DFT results

aqueous [MoF4(OH)(H2O)]⁻, octahedral, triplet by ωB97M-V/SMD//B3LYP-D4 with no outer waters => smallest WBI between Mo and a bonded F atom 0.51, max. WBI(Mo–F) 0.57, Wiberg bond order of the Mo–hydroxide bond 0.82, Mo–O(H2O) WBI 0.29
gaseous Ge(hfac), name: (hexafluoroacetylacetonato)germanium by ωB97M-V//ωB97X-D3(BJ) (remark: not checked against measurements; a ground state's spin is unsure) => adiabatic electron affinity (AEA) 1.55 eV
bare CoSi2(111), ending in a Si-Co-Si trilayer, Si atom (bonded to 2 N and 2 C) of intact adsorbed SiMe2(NMe2)2, coverage 0.91 per nm² by r²SCAN on r²SCAN+rVV10 geometries (remark: the hole is probably overscreened in this small cell) => atoms-in-molecules (AIM) charge on Si with the core vacancy present and its charge counted 2.15 e, change in adsorbate Bader electron population from the ground state to the core-hole state (overestimates electron transfer) 0.48
AlCl₂F adsorbed on Al-terminated γ-TiAl(110) by rev-vdW-DF2 (remark: this method missed its lab check) => adsorption energy E_ads (negative = bound) -2.12 eV, formation energy relative to Al(s), HCl(g), HF(g) and H₂(g) -5.37 eV